crystal; symmetry; functional; remark; calculated band gap [eV]; experimental value
C12H8AgN3O5; P-1; r²SCAN+rVV10; -; 1.1; -
monoclinic Y₆Sb₂Te₃S; C2/m; hybrid DFT (HSE06); -; 0.0; -
tetragonal Cd₄Mg₂Sr; I4/mmm; DFT (r2SCAN); -; 0.0; -
double perovskite TaCrCa₂O₆; -; hybrid DFT (HSE06); -; 4.2; -
rhombohedral HgPbS₂; R3̄m; hybrid DFT (HSE06); -; 2.1; -
orthorhombic UPt₃Rb₂S₆; Fmmm; hybrid DFT (HSE06); -; 2.1; -
monoclinic AuSbTe; P2₁/c; hybrid DFT (HSE06); -; 0.1; -
monoclinic Mo₃Ni₂K₂O₁₂; P2₁/c; hybrid DFT (HSE06); -; 4.3; -
CsFePaO5; C2/c; hybrid DFT (HSE06); -; 1.7; -
Na2LiB5P2O14; P21/m; hybrid DFT (HSE06); -; 7.3; -
Tutton salt Cs₂Mg(SO₄)₂·6H₂O; -; hybrid DFT (HSE06); -; 6.9; -
orthorhombic Zr₄LaN₆; Cmcm; hybrid DFT (HSE06); -; 0.0; -
triclinic C₂₀H₁₀O₄; P1̄; hybrid DFT (HSE06); -; 2.7; -
LaPd5Sn; P4/mmm; DFT (r2SCAN); -; 0.0; -
tetragonal In₂CaTe₄; I4̄; r²SCAN+rVV10; -; 1.8; -
rhombohedral InScS₂; R3m; GW (G₀W₀@r²SCAN); -; 1.3; -
LiTa3O8; C2/c; hybrid DFT (HSE06); -; 5.0; -
triclinic Ge₈Se₇S; P1̄; GW (G₀W₀@r²SCAN); -; 1.6; -
trigonal DyYO₂CN₂; P3m1; hybrid DFT (HSE06); 4f levels left out; 5.2; -
cubic NbMgSrBaO₆; F4̄3m; hybrid DFT (HSE06); -; 0.0; -
rock-salt CdS; Fm3̄m; hybrid DFT (HSE06); -; 1.2; CdS (phase not stated): band gap = 2.43 eV (298 K, direct, bulk value)
tetragonal HgAg₂F₈; P4/mcc; hybrid DFT (HSE06); -; 3.0; -
monoclinic PuPa₂Sr₃P₆; C2/m; hybrid DFT (HSE06); -; 0.0; -
trigonal GaInTeSe; P3m1; hybrid DFT (HSE06); -; 0.5; -